Computed values

## the gas-phase reaction W2O4Cl4 → 2 WO2Cl2
optB88-vdW//PBE0-D3(BJ) results
remark: not checked against measurements
dissociation enthalpy at 298 K: 57.0 kJ/mol

## gas-phase reaction Rh2Cl6 → 2 RhCl3
rev-vdW-DF2//PBE0-D3(BJ) results
remark: not checked against measurements; a ground state's spin is unsure
dissociation enthalpy at 298 K: 154.2 kJ/mol

## gas-phase reaction [Nb(NH2)5]2 → 2 Nb(NH2)5
CCSD(T)//PBE0-D3(BJ) results
remark: not checked against measurements
dissociation enthalpy at 298 K: 137.7 kJ/mol

## gas-phase reaction [InCl2(OEt)]2 → 2 InCl2(OEt)
r²SCAN-D4//PBE0-D3(BJ) results
remark: not checked against measurements
dissociation enthalpy at 298 K: 236.6 kJ/mol

## gas-phase reaction [Y(NHMe)3]2 → 2 Y(NHMe)3
r²SCAN-D4//PBE0-D3(BJ) results
remark: not checked against measurements
dissociation enthalpy at 298 K: 241.9 kJ/mol

## gas-phase reaction [HfBr4]2 → 2 HfBr4
r²SCAN-D4//PBE0-D3(BJ) results
remark: not checked against measurements
dissociation enthalpy at 298 K: 15.0 kJ/mol

## gas-phase reaction [AlH2(NH2)]2 → 2 AlH2(NH2)
PBE0-D3(BJ) results
remark: not checked against measurements
dissociation enthalpy at 298 K: 242.5 kJ/mol
reaction entropy at 298 K and 1 bar: 186 J/(mol K)

## gas-phase reaction [Mg(NEt2)2]2 → 2 Mg(NEt2)2
ωB97M(2)//PBE0-D3(BJ) results
remark: not checked against measurements
dissociation enthalpy at 298 K: 229.2 kJ/mol

## gas-phase reaction [GaH2(SMe)]2 → 2 GaH2(SMe)
ωB97M-V//PBE0-D3(BJ) results
remark: not checked against measurements
dissociation enthalpy at 298 K: 142.2 kJ/mol
Gibbs energy of reaction at 298 K and 1 bar: 86 kJ/mol
Gibbs energy of reaction at 500 K and 1 bar: 48 kJ/mol
Gibbs energy of reaction at 700 K and 1 bar: 11 kJ/mol

## gas-phase reaction [ZnHF]2 → 2 ZnHF
r²SCAN-D4//PBE0-D3(BJ) results
remark: not checked against measurements
dissociation enthalpy at 298 K: 126.8 kJ/mol

## gas-phase reaction W2O2F8 → 2 WOF4
optB88-vdW//PBE0-D3(BJ) results
remark: not checked against measurements
dissociation enthalpy at 298 K: 48.0 kJ/mol

## gas-phase reaction [InMe2(SMe)]2 → 2 InMe2(SMe)
ωB97M(2)//PBE0-D3(BJ) results
remark: not checked against measurements
dissociation enthalpy at 298 K: 161.7 kJ/mol

## gas-phase reaction Nb2F10 → 2 NbF5
r²SCAN+rVV10//PBE0-D3(BJ) results
remark: not checked against measurements
dissociation enthalpy at 298 K: 94.9 kJ/mol

## the gas-phase reaction Hf2I8 → 2 HfI4
ωB97M(2)//PBE0-D3(BJ) results
remark: not checked against measurements
dissociation enthalpy at 298 K: 32.9 kJ/mol

## gas-phase reaction [BaCl2]2 → 2 BaCl2
ωB97M(2)//PBE0-D3(BJ) results
remark: not checked against measurements
dissociation enthalpy at 298 K: 235.5 kJ/mol

## gas-phase reaction [Al(OSiMe3)3]2 → 2 Al(OSiMe3)3
r²SCAN-D4//PBE0-D3(BJ) results
remark: not checked against measurements
dissociation enthalpy at 298 K: 299.0 kJ/mol